vacant O site near the junction of GeO₂ with the (111) surface of Ge (4.7 Å into the amorphous GeO2 from interface 1, at a site bonded to 2 Ge) was studied in DFT-r2SCAN (remark: one site in one model; shallow levels aren't counted), where its stable charge across the gap of Ge equals 0.00 e.